Calculated properties

Calculations on a Mn dopant on a Ga site in monoclinic InGaZnO₄ [P2/m] (Ga and Zn ordered in rows, charge -1, spin 5/2, about Cs symmetry, nucleus: In with 6 O at 2.15 to 2.22 Å, 3.63 Å from the atom with the most spin, mean of 2 alike) with DD-PBE0 on HSE06 geometries yield an e²Qq/h of ¹¹⁵In of 164 MHz and a local spin population from Voronoi analysis of 0.002 electrons.